HSE06 run on BaSr3ZnAu (Pmm2) (remark: doubtful: it relaxed to a cell whose proportions differ from the given one's by over 8%) finished: calculated band gap = 0.0 eV
rVV10 run on monoclinic MnPtSe4 (P2/m) (remark: not the ground state) finished: formation energy = -0.4 eV per atom
LDA run on L12 Pd3Sn, ε_biax = -0.75% in the (111) plane (remark: without LO-TO splitting) finished: top zone-centre optical mode = 223 1/cm
r2SCAN run on NiAs-type titanium arsenide, at 2 gigapascals finished: electronic density of states near the Fermi level (within about 0.2 eV) = 0.742 states/eV per atom, average band velocity magnitude at EF = 3.201 10⁵ m/s, ħω_p (directional average) = 3.533 eV, free-carrier plasma energy in the ab plane = 3.019 eV, unscreened plasma frequency along c = 4.383 eV, (ρλ)_avg over directions = 13.31 10⁻¹⁶ Ω m²